* α-cristobalite SiO2(101) slab terminated by 4.9 single Si–OH groups per nm² of surface, etch step (*NH)SiF3 + H2O(g) → *NH2 + SiF3(OH)(g) (H2O breaking the last Si-N back bond), in-plane cell area of 1.63 nm²: HSE06-D3(BJ)//r2SCAN+rVV10 (remark: not checked against measurements; a better way to the gas may need less) desorption energy E_des of the volatile product 1.02 eV